{"formula": "CdS(10-10)/RuAl interface", "xc": "r²SCAN with HSE06 band edges", "remark": "this method failed a lab check: a barrier's change between two contacts on one III–V crystal; this method failed a lab check: a barrier's change between two nitrides or other such compounds on Si or Ge", "electron barrier [eV]": 0.25, "hole barrier [eV]": 1.91}
{"formula": "α-Ga2O3(0001)/Mg3La interface", "xc": "r²SCAN with HSE06 band edges", "remark": "this method failed its lab check", "electron barrier [eV]": -0.25, "hole barrier [eV]": 4.87}
{"formula": "P-4m2 AlInP2(100) [zincblende (110)] on I-42d CuInSe2(110)", "xc": "HSE06", "remark": "not checked against measurements", "valence offset (film less substrate) [eV]": -0.37, "conduction offset (film less substrate) [eV]": 1.07}
{"formula": "AlSb(110)/InAs(110) stack", "xc": "r²SCAN+rVV10 with dielectric-dependent hybrid r²SCAN band edges", "valence offset (film less substrate) [eV]": 0.17, "lab value": "the interface of AlSb with InAs: valence band offset = 0.18 eV (in size, film, strained InAs grown on AlSb, X-ray photoemission spectroscopy)"}
{"formula": "HfO2 with a crystalline HfAlN2 metal gate, interfacial oxygen 4.5 nm⁻²", "xc": "r²SCAN", "remark": "a learned potential made the glass; this method failed its lab check", "effective work function [eV]": 3.752}
{"formula": "P-3m1 HfS2(0001) on C2/c Lu2SiO5(20-1)", "xc": "r²SCAN+rVV10 with HSE06 band edges", "valence offset (film less substrate) [eV]": 1.48, "conduction offset (film less substrate) [eV]": -3.19}
{"formula": "Mg replacing Ga or In at the interface of In0.25Ga0.75N grown on GaN(0001)", "case": "2D concentration of 2.85×10¹⁴ atoms per cm²", "xc": "r²SCAN", "energy relative to the main interface site (in place of Ga, in the interior of GaN) [eV]": 0.10, "energy relative to the main interface site (in place of Ga, in the fifth atomic layer of GaN) [eV]": 0.10, "energy relative to the main interface site (in place of Ga, in the third atomic layer of GaN) [eV]": 0.08, "energy relative to the main interface site (in place of Ga, in the first atomic layer of GaN) [eV]": 0.00, "energy relative to the main interface site (in place of Ga, in the second atomic layer of In0.25Ga0.75N) [eV]": 0.05, "energy relative to the main interface site (in place of In, in the second atomic layer of In0.25Ga0.75N) [eV]": 0.00}
{"formula": "Te in place of Ge or Si at the interface of Si0.5Ge0.5 on Si(001)", "case": "1.69×10¹⁴ per cm²", "xc": "HSE06", "remark": "the alloy is an ordered stand-in", "energy relative to the main interface site (in place of Si, in the interior of Si) [eV]": 0.04, "energy relative to the main interface site (in place of Si, in the third atomic layer of Si) [eV]": 0.00, "energy relative to the main interface site (in place of Si, in the second atomic layer of Si) [eV]": 0.01, "energy relative to the main interface site (in place of Si, in the interior of Si0.5Ge0.5) [eV]": 0.07}
{"formula": "Fdd2 Ag2O3(110) on P63/mmc InSe(0001)", "xc": "r²SCAN+rVV10", "work of separation [J/m²]": 1.12, "shortest distance across [Å]": 1.75, "interface dipole [eV]": 1.93}
{"formula": "V3B2(201) on an InGaP2(112) [zincblende (110)] substrate", "xc": "r²SCAN+rVV10", "remark": "this method failed a lab check: work of separation", "work of separation [J/m²]": 2.55}
{"formula": "In0.125Al0.5625Ga0.3125N/GaN heterostructure grown on GaN(0001)", "xc": "HSE06 with spin–orbit coupling", "remark": "this method failed a lab check: barrier for holes", "hole barrier from the first layer into the second [eV]": -0.314}
{"formula": "MoP(0001) on a BaNiO3(10-10) substrate", "xc": "r²SCAN+rVV10", "remark": "this method failed a lab check: work of separation", "work of separation [J/m²]": 2.19}